When gaseous RuH2 (name: ruthenium dihydride) is calculated with ωB97M-V//ωB97X-D3(BJ), the Ru(5s) character of the attached electron's orbital at the anion's equilibrium geometry is 50 %, the Ru(4d) character of the attached electron's orbital at the anion's equilibrium geometry is 46 %, the H(1s) character of the attached electron's orbital at the anion's equilibrium geometry is 4 % and the root-mean-square radius of the excess electron's orbital at the optimized anion geometry is 1.8 Å.
We ran r²SCAN+rVV10 on polar Pca2₁ Hf0.5Zr0.5O2 containing Bi on 18.8% of cation sites together with compensating O-site vacancies on 4.69% of O sites (stress-free, Hf13Zr13Bi6O61 SQS supercell, one configuration) and found that its theoretical density is 8.500 g/cm³ and its effective frequency of the polar phonons is 265 cm^-1.
We ran r²SCAN on HSE06 geometries on the Co_i defect in GaN (charge +1, spin 1, about C3v symmetry, nucleus: N with 4 Ga at 1.94 to 2.06 Å and 1 Co at 2.13 Å, 2.13 Å from the atom with the most spin, mean of 3 alike) and found that its ¹⁴N nuclear quadrupole coupling constant is 0.62 MHz and its Voronoi spin population of the atom is 0.017 electrons.
We ran DFT (LDA) on a perovskite cell of 8 SrTiO3 units with 3 of its titanium atoms replaced by hafnium (one SQS supercell relaxed to zero stress, P1 symmetry, pseudocubic a ≤ b ≤ c) (remark: not checked against measurements; omits the quantum motion that keeps real SrTiO3 non-polar; includes local shifts around the defects) and found that its average polar displacement of Ti along a is 0.057 Å, its avg. Ti polar shift ∥ b is 0.056 Å and its average polar shift of Ti in the c direction is 0.034 Å.
We ran a mean-field microkinetic model on r²SCAN+rVV10//rev-vdW-DF2 (worse than guessing on published processes) on thermal ALD of RuSi on Ru/Si-terminated CsCl-type RuSi(110) from Ru(Me-amd)2(CO)2, then SiH3Cl (doses: 10 Pa for 2 s then 100 Pa for 10 s, with 5 s purges, Me-amd: N,N'-dimethylacetamidinate) (remark: this model missed its lab check; growth from the precursor alone may be false; the model has no sink for the precursor's carbon, so any that stays limits growth; saturation is unsure, as dense layers rebuild the surface; no growth of RuSi, with solid C favoured; that may be false, as this functional puts deposition too far uphill) and found that its net Ru atom uptake per ALD cycle at 200 °C is 0.00 atoms/nm² and its net Si atom uptake per ALD cycle at 200 °C is 0.00 atoms/nm².
We ran unimolecular rate theory on r²SCAN-D4//PBE0-D3(BJ) on gaseous CH2CHCHCCH2 (p = 10 Pa, p(N2) = 100 Pa) (remark: the same calculation in ωB97M-V missed its lab check on main-group rates; faster routes may be missing) and found that its log10(k_max / s⁻¹) for total one-step unimolecular decomposition at 100 °C, with k_max an upper bound is -29.4, its log10(k_max / s⁻¹) for total one-step unimolecular decomposition at 200 °C, with k_max an upper bound is -19.5, its log10(k_max / s⁻¹) for total one-step unimolecular decomposition at 300 °C, with k_max an upper bound is -13.1, its log10(k_max / s⁻¹) for total one-step unimolecular decomposition at 400 °C, with k_max an upper bound is -8.5 and its temperature giving an upper bound of 0.01 s⁻¹ on the total first-order rate constant for one-step unimolecular decomposition is 620 °C.
When Li and Ti co-doped wurtzite GaN (4.17% and 8.33% of cation sites, respectively) (stress-free, Ga42Ti4Li2N48 SQS supercell, one configuration) is calculated with r²SCAN+rVV10 (remark: not checked against measurements), the static relative permittivity εr normal to c at constant strain is 10.32 and the c-axis static dielectric constant, strain-clamped is 11.59.
When the Langmuir–Hinshelwood step cyclo[CCCH2CH2CCCH2CH](a) + O(a) → cyclo[CCCH2CH2CCCHCH](a) + OH(a) over Ru(0001) is calculated with optB88-vdW//rev-vdW-DF2 (remark: the same calculation in rev-vdW-DF2 missed its lab check), the Ea relative to separately adsorbed reactants is 1.68 eV.
We ran PBEsol ΔSCF on r²SCAN+rVV10 geometries on a Ti atom (bonded to 3 N and 5 C) of gaseous (cyclopentadienyl)tris(dimethylamido)titanium (TiCp(NMe2)3) (isolated molecular species) (remark: its calibration, in a metal, may not carry over; less sure for a transition metal in a compound) and found that its vacuum-referenced Ti 2p3/2 core-level binding energy calibrated against one experimental peak is 460.48 eV.
We ran HSE06 on r²SCAN geometries on an O atom (bonded to 4 Zn; 2.58 Å from the defect) at interstitial H (charge +1; as a hydroxyl; nearest metals Zn at 2.3 Å, Zn at 2.4 Å, Zn at 2.5 Å, Zn at 2.6 Å and Zn at 2.7 Å) in a-InZnO (In:Zn = 1:3) (remark: such values missed their lab check; a learned potential made the glass) and found that its ¹⁷O quadrupolar coupling constant C_Q is 2.72 MHz.
When N_O in a-InGaZnO4 (at an O site originally bonded to Ga at 1.93 Å, Zn at 1.95 Å, Ga at 1.97 Å, Fermi level at the conduction band minimum, against ½N2 and ½O2) is calculated with DD-PBE0 (remark: a learned potential made the glass; not checked against measurements, and a related check on crystals missed; one site in one model), the formation energy in charge state -1 is 3.72 eV.
We ran r²SCAN + T-matrix and Boltzmann transport on Si on As's site in zinc-blende InAs (F-43m) (charge -1, no free-carrier scattering, 1e20 defects/cm³) (remark: this method missed its lab check on dopants that give free carriers; the host's gap nearly or wholly closes in this functional) and found that its κ_lat at 300 K with the defects modeled as pure mass disorder is 22.3 W m⁻¹ K⁻¹.
We ran transition-state theory on r²SCAN+rVV10 (no better than guessing on published processes) on the initial uptake of bis(ethylcyclopentadienyl)ruthenium with no inhibitor on bare Ru(0001) versus amorphous Si2N2O with 1.7 NH2, 3.4 OH and 3.4 NH per nm² (precursor supplied at 10 Pa) (remark: this method missed its lab check on sticking probabilities; first steps on ideal surfaces, not a film's selectivity; one patch of a glass that a learned potential made; the slab has a lower form; this approach missed its lab check on selectivity; uptake on Ru(0001) may be too high; uptake on Si2N2O may be too high) and found that its lg of the substrate-to-substrate uptake rate ratio, Ru(0001) divided by Si2N2O, T = 150 °C is 23.9, its lg of the substrate-to-substrate uptake rate ratio, Ru(0001) divided by Si2N2O, T = 250 °C is 19.2 and its lg of the substrate-to-substrate uptake rate ratio, Ru(0001) divided by Si2N2O, T = 350 °C is 16.1.
When Ge on N's site in β-Si3N4 (P63/m) (in its lowest form at each charge) is calculated with DFT-HSE06 (remark: not checked against measurements), the lowest eigenvalue of the elastic dipole tensor in charge state +3, with the Fermi level at the VBM (positive for lattice expansion) is -11.0 eV, the intermediate principal value of the elastic dipole tensor (positive = expansive) for charge state +3, Fermi level at the VBM is 8.3 eV and the maximum principal elastic dipole, charge +3, EF − E_VBM = 0 (positive for expansion) is 17.5 eV.
When polar Pca2₁ Hf0.25Zr0.75O2 containing Y on 12.5% of cation sites together with compensating O-site vacancies on 3.12% of O sites (fully relaxed, one Zr21Hf7Y4O62 special quasirandom structure (SQS), single-domain, x_1 along the long axis and x_3 along P, with P referenced to fluorite) is calculated with r²SCAN+rVV10 (remark: a more distorted form of the stress-free polar phase is lower), the clamped-ion e33 is 0.50 C/m2, the internal-strain term of e33 is -1.42 C/m2 and the elastic constant C33 without internal-strain relaxation is 416 GPa.
When the reaction Ni(Cp)* → Ni(cyclo[CCHCHCHCH])* + H* on Ni/Si-terminated NiSi(111) is calculated with RPBE//rev-vdW-DF2 (remark: this method puts whole depositions too far uphill), the reaction energy at infinite separation of the adsorbed species is -0.04 eV.
When MgO is calculated with HSE06 (partly with r²SCAN force constants), the phonon cutoff frequency is 21.6 THz, the directionally averaged slow transverse sound velocity is 5.67 km/s, the orientation-averaged fast shear wave velocity is 6.36 km/s and the directionally averaged longitudinal sound velocity is 9.89 km/s.
We ran scalar-relativistic LDA on an isolated pair of neutral H and Hf atoms (lowest electronic state found, relative to the separate atoms) (remark: not checked against measurements) and found that its interatomic potential energy U(r) at r = 0.3 Å is 488.3 eV, its interatomic potential energy U(r) at r = 0.35 Å is 333.4 eV and its interatomic potential energy U(r) at r = 0.4 Å is 236.0 eV.
When an O atom (neighbours Ga at 1.94 Å (which has 4 O), Ga at 1.98 Å (3 O), In at 2.23 Å (6 O), In at 2.41 Å (5 O); 1.71 Å from the defect) at an O vacancy (charge 0; the missing O was bonded to 1 In and 2 Ga; nearest metals Ga at 1.4 Å, In at 1.9 Å, Ga at 2.0 Å, In at 3.5 Å and In at 3.6 Å) in amorphous oxide with a metal composition of In:Ga:Zn = 4:1:1 is calculated with HSE06 ΔSCF on r²SCAN geometries (remark: not checked against measurements; a learned potential made the glass), the EB(O 1s) − ⟨EB(O 1s, defect-free film)⟩ is 0.83 eV.
When the Cl_i defect in zinc-blende BP is calculated with DFT-HSE06 (remark: a lower state may be missing; not converged with the cell's size; a charge may not be stable; this method missed its lab check), the (0/-) CTL above the VBM is 1.89 eV and the (0/-) CTL below the CBM is 0.07 eV.
We ran r²SCAN+rVV10//rev-vdW-DF2 on the step N2H4* + F* → NH2NH* + HF* on Mo(110) with a preadsorbed F coverage of 7.1 nm⁻² (A = 1.12 nm²) (remark: the same calculation in rev-vdW-DF2 missed its lab check on clean surfaces' barriers; the layer rearranges into a higher form than its reference, and a lower one may exist; an adsorbed state may be short-lived) and found that its reverse activation barrier from the separately adsorbed products is 0.24 eV.
We ran transition-state theory on optB88-vdW//r²SCAN+rVV10 on tricarbonyl(trimethylenemethane)ruthenium adsorbed on a full inhibitor layer of hexanethiol (bound by HexSH → C6H13S* + ½ H2; 6.1 per nm²), less one molecule per cell, on bare Cu(111) (1.48 nm² cell) (remark: not checked against measurements; with estimated vibrations) and found that its log10 of the rate constant for non-dissociative desorption in s⁻¹ at 150 °C is 9.9, its log10 of the rate constant for non-dissociative desorption in s⁻¹ at 250 °C is 11.4 and its log10 of the rate constant for non-dissociative desorption in s⁻¹ at 350 °C is 12.4.
When a nearest-neighbor Zn_Si–S_Si pair in Si (charge 0, atom: Zn with 3 Si at 2.34 Å and 1 S at 2.61 Å, part of the defect) is calculated with PBEsol ΔSCF on r²SCAN geometries (remark: such values missed their lab check, which had only other elements; one k-point can split like atoms by about 0.3 eV), the Zn 2p BE shift referenced to the zinc-on-silicon defect with charge -2 is 0.93 eV.
When a surface Si atom (bonded to 3 Ge, and to O of the adsorbate; level with the adsorbate-free surface's top heavy atom) beside reacted acetone (turned into C3H7O (with H from the slab, on Si)) on dimerized (100) surface of Si0.5Ge0.5 with (2×1) periodicity and one hydrogen atom adsorbed on each dimer atom (at a coverage of 0.82/nm²) is calculated with r²SCAN on r²SCAN+rVV10 geometries (remark: one random arrangement of the alloy; other products may be lower), the Q_Bader of Si (ground state) is 1.20 e and the Bader charge on Si in the core-hole state, including the charge of the hole is 0.47 e.
When the band of the C-H stretch of CH3 bonded to N (the higher in wavenumber of 2 such; 3 modes per cell) at the reacting site after the step O-H* + SiMe2(NMe2)2 → O-SiMe(NMe2)2* + CH4 on amorphous SiO2 with 4.1 OH per nm² (1.5 nm² cell) is calculated with r²SCAN+rVV10 (remark: not checked against measurements; one small patch, and a learned potential made the glass; the product may have lower forms), the absolute IR intensity A per cell (E-field perpendicular to the surface) is 24 km/mol.
When CHCHC adsorbed on Rh(111) precovered with 7.9 O per nm² (1.01 nm² cell) is calculated with rev-vdW-DF2 (remark: this method missed its lab check on clean surfaces; the layer rearranges into a higher form than its reference, and a lower one may exist; the search may have missed a lower arrangement of the layer), the formation energy with CH4(g) and H2(g) as reference states is 4.78 eV and the change in adsorption energy relative to the clean surface (positive = weaker binding) is 1.67 eV.
We ran RPBE//rev-vdW-DF2 on adsorbed CH2CCC on Co/Si-terminated CoSi(100) (remark: the same calculation in rev-vdW-DF2 missed its lab check) and found that its formation energy with CH4(g) and H2(g) as reference states is 7.04 eV.
We ran optB88-vdW//rev-vdW-DF2 on Si3H8_ads → SiH3SiHSiH3_ads + H_ads on silicon-terminated NiSi2(111) (remark: the same calculation in rev-vdW-DF2 missed its lab check) and found that its activation barrier relative to the adsorbed reactant is 0.55 eV and its transition-state energy referenced to the vapor-phase reactant is -0.09 eV.
When an interstitial H2 molecule in a-GaZnO with Ga:Zn = 1:1 (mean over sites beside voids) is calculated with DD-PBE0 (remark: a learned potential made the glass; not checked against measurements), the smallest single-jump activation barrier for converting H2 into one metal-coordinated H and one OH (q = 0) is 0.68 eV and the smallest site-to-site hopping barrier of H2 (one hop, charge 0) is 0.75 eV.
We ran binary-encounter-Bethe (BEB) theory on Hartree-Fock orbitals with an ωB97M-V threshold on gaseous BH(OEt) (name: ethoxohydridoboron) (remark: not checked against measurements) and found that its Maxwellian-averaged ionization rate coefficient at an electron temperature of 2 eV is 3.4e-16 m³/s, its Maxwellian-averaged ionization rate coefficient at an electron temperature of 3 eV is 2e-15 m³/s, its Maxwellian-averaged ionization rate coefficient at an electron temperature of 5 eV is 1.1e-14 m³/s and its Maxwellian-averaged ionization rate coefficient at an electron temperature of 10 eV is 5.8e-14 m³/s.
When an In atom (bonded to 5 O; 3.47 Å from the defect) at an O vacancy (charge +2; the missing O was bonded to 2 In and 2 Zn; nearest metals Zn at 2.2 Å, In at 2.4 Å, In at 2.5 Å, Zn at 2.7 Å and Ga at 3.4 Å) in amorphous In-Ga-Zn oxide (In:Ga:Zn = 3:1:1) is calculated with LAK on r²SCAN geometries (remark: such values missed their lab check, which had only other elements; a learned potential made the glass), the ¹¹⁵In nuclear quadrupole coupling constant (C_Q) is 205 MHz.
When an O atom (bonded to 2 In and 2 Zn; 3.28 Å from the defect) at interstitial H (charge +1; as a hydroxyl; nearest metals Ga at 2.5 Å, In at 2.5 Å, In at 2.6 Å, Ga at 2.7 Å and In at 2.8 Å) in amorphous oxide with a metal composition of In:Ga:Zn = 4:2:3 is calculated with LAK on r²SCAN geometries (remark: such values missed their lab check; a learned potential made the glass), the ¹⁷O quadrupolar coupling constant C_Q is 1.82 MHz.